Ag$_{2}$Cl$_{3}$ (silver chloride) in R-3c, No. 167 / r2SCAN+rVV10 / a-axis plasma frequency: 1.79 eV / ħω_p,b: 1.79 eV / c-axis plasma frequency: 1.91 eV / highest Drude plasma frequency along any direction: 1.91 eV
Ba-Ag compound Ba$_{3}$Ag$_{2}$ in R-3, No. 148 / r2SCAN+rVV10 / a-axis plasma frequency: 1.73 eV / ħω_p,b: 1.73 eV / c-axis plasma frequency: 1.76 eV / highest Drude plasma frequency along any direction: 1.76 eV
BiIn4Te3 in I4/mmm / r2SCAN+rVV10 / a-axis plasma frequency: 6.20 eV / ħω_p,b: 6.20 eV / c-axis plasma frequency: 5.79 eV / highest Drude plasma frequency along any direction: 6.20 eV
Nb$_{3}$Te$_{2}$ (niobium telluride) in I4/mmm, No. 139 / r2SCAN+rVV10 / a-axis plasma frequency: 4.94 eV / ħω_p,b: 4.94 eV / c-axis plasma frequency: 1.53 eV / highest Drude plasma frequency along any direction: 4.94 eV